DFT results

With rev-vdW-DF2, we obtain for hexagonal boron nitride (under uniaxial strain of -3% in the [1-100] direction, other dimensions fixed) a ⟨d<sub>NN</sub>⟩ of 1.416 Å, a distance from nitrogen to the closest atom in its first coordination shell of 1.416 Å and a maximum first-shell bond length around nitrogen of 1.433 Å.
Calculations on cesium bismuth tantalum fluoride (Cs<sub>4</sub>BiTaF<sub>12</sub>) (#164) (under uniaxial strain of -3% in the [1-100] direction, other dimensions fixed) with GGA-PBE yield a ⟨d<sub>NN</sub>⟩ of 2.295 Å, a distance from cesium to the closest atom in its first coordination shell of 2.839 Å and a maximum first-shell bond length around cesium of 3.360 Å.
With GGA-PBEsol, we obtain for BaSrHf2O6 (P4/mmm, tetragonal) (uniaxially strained by +2% along [001], zero transverse strain) a ⟨d<sub>NN</sub>⟩ of 2.245 Å, a distance from strontium to the closest atom in its first coordination shell of 2.914 Å and a maximum first-shell bond length around strontium of 2.923 Å.
Calculations on CoSe (P63/mmc) (on the lattice of TiSe) with GGA-PBEsol yield a ⟨d<sub>NN</sub>⟩ of 2.573 Å and an average distance from the Co site to its 6 nearest neighbors of 2.573 Å.
With GGA-PBEsol, we obtain for intermetallic MnZn (#221) (constrained to the AgZn lattice) a ⟨d<sub>NN</sub>⟩ of 2.702 Å and an average distance from the Mn site to its 8 nearest neighbors of 2.702 Å.
With PBE+D3(BJ), we obtain for molybdenum vanadium sulfide (MoVS<sub>4</sub>) (#187) (+1% (0001) biaxial strain, out-of-plane dimension fixed) a ⟨d<sub>NN</sub>⟩ of 2.380 Å, a distance from molybdenum to the closest atom in its first coordination shell of 2.404 Å and a maximum first-shell bond length around molybdenum of 2.404 Å.
With r²SCAN, we obtain for cadmium mercury fluoride (Cd<sub>2</sub>HgF<sub>6</sub>) (#164) (+3% (0001) biaxial strain, out-of-plane dimension fixed) a ⟨d<sub>NN</sub>⟩ of 2.362 Å, a distance from cadmium to the closest atom in its first coordination shell of 2.327 Å and a maximum first-shell bond length around cadmium of 2.416 Å.
Calculations on TiOCl (Pmmn) (+3% biaxial strain in the (001) plane, other dimensions held) with r2SCAN+D3(BJ) yield a ⟨d<sub>NN</sub>⟩ of 2.168 Å and a maximum first-shell bond length around titanium of 2.060 Å.
Calculations on Pb<sub>2</sub>TeS (#74) (constrained to the In<sub>2</sub>TeS lattice) with GGA-PBEsol yield a ⟨d<sub>NN</sub>⟩ of 2.958 Å and a d<sub>avg</sub> (Pb site to first-shell neighbours) of 3.257 Å.
With PBE+D3(BJ), we obtain for NbW<sub>3</sub>S<sub>7</sub>Se (#8) (under uniaxial strain of +2% in the [100] direction, other dimensions fixed) a ⟨d<sub>NN</sub>⟩ of 2.425 Å, a distance from tungsten to the closest atom in its first coordination shell of 2.408 Å and a maximum first-shell bond length around tungsten of 2.544 Å.
With LDA, we obtain for intermetallic Ir<sub>2</sub>Au<sub>2</sub>Ga<sub>3</sub>Al<sub>3</sub> (#6) (under uniaxial strain of +1.6% in the [001] direction, other dimensions fixed) a ⟨d<sub>NN</sub>⟩ of 2.518 Å, a distance from gold to the closest atom in its first coordination shell of 2.475 Å and a maximum first-shell bond length around gold of 3.175 Å.
Calculations on a 2D form of Zn<sub>2</sub>NBr (+1% in-plane biaxial strain) with GGA-PBE yield a ⟨d<sub>NN</sub>⟩ of 2.114 Å, a vertical distance between the top and bottom atoms of 3.647 Å, a distance from zinc to the closest atom in its first coordination shell of 1.905 Å and a maximum first-shell bond length around zinc of 2.071 Å.
Calculations on GeSb<sub>2</sub>Se<sub>2</sub>Te<sub>2</sub> (#166) (+3% (0001) biaxial strain, out-of-plane dimension fixed) with r²SCAN yield a ⟨d<sub>NN</sub>⟩ of 2.953 Å, a distance from germanium to the closest atom in its first coordination shell of 2.878 Å and a maximum first-shell bond length around germanium of 2.878 Å.
Calculations on La2Ag4ZnPb (R-3m) (on the lattice of La2Ag4ZnGa) with LDA yield a ⟨d<sub>NN</sub>⟩ of 2.776 Å and an average distance from the Pb site to its 2 nearest neighbors of 2.939 Å.
With GGA-PBEsol, we obtain for Ni3AgAl4 (Cmmm) (on the lattice of Ni3AgZn4) a ⟨d<sub>NN</sub>⟩ of 2.508 Å and an average distance from the Al site to its 12 nearest neighbors of 2.606 Å.
Calculations on sodium lithium carbide (NaLiC<sub>2</sub>) (#15) (+1.5% (001) biaxial strain, out-of-plane dimension fixed) with GGA-PBE yield a ⟨d<sub>NN</sub>⟩ of 1.835 Å, a distance from lithium to the closest atom in its first coordination shell of 2.227 Å and a maximum first-shell bond length around lithium of 2.425 Å.